r²SCAN+rVV10 gives SnKP (space group No. 186) a formation energy from the elements of -0.44 eV atom⁻¹.

DFT-HSE06 predicts that Na3Sr2TaO6 (space group C2/m) has a calculated smallest direct band-gap energy E_g,dir of 5.26 eV, a calculated E_g^SOC of 5.25 eV, a density ρ of 5.03 g/cm3 and an energy relative to competing phases of 14 meV atom⁻¹.

rev-vdW-DF2 gives ZrYN (space group No. 166) (NM calculation) a density ρ of 5.90 g/cm3 and a D(E_F) of 0.823 per eV per atom.

In the lab, SnF4 (I4/mmm) shows a formation enthalpy of -1188 kJ/mol (298.15 K). DFT-PBE predicts that SnF4 (space group I4122) has a formation energy from the elements of -2.32 eV atom⁻¹.

r²SCAN+rVV10 gives MoSCl (space group No. 11) a net magnetization of 0.00 μ_B/atom.

HSEsol predicts that Cd3K2RbSb3 (space group No. 155) has a calculated energy band gap of 0.60 eV.

DFT-PBE predicts that AgCs3S (space group No. 221) has a mean atomic volume of 60.9 Å³ per atom.

r²SCAN+U gives MoAgF8 (space group No. 4) a mean atomic volume of 18.0 Å³ per atom.

DFT-HSE06 predicts that BiLi2Na (space group No. 225) has a net magnetization of 0.00 μ_B/atom.

DFT-PBE predicts that InZnCsF6 (space group No. 74) has a formation energy from the elements of -2.55 eV atom⁻¹.

DFT-r2SCAN predicts that GaGd3N (space group No. 221) has a formation energy from the elements of -1.01 eV atom⁻¹.

DFT-r2SCAN predicts that ZnMn3C (space group No. 221) has a density ρ of 6.43 g/cm3, an energy relative to competing phases of -26 meV atom⁻¹, an atomisation energy per atom of 3.87 eV atom⁻¹ and a D(E_F) of 0.38 per eV per atom.